Simulation summary

With r²SCAN, averaged at 300 K, over all directions, we obtain for Zr3WN6 (No. 206) a mean hole mass of 0.64 mₑ.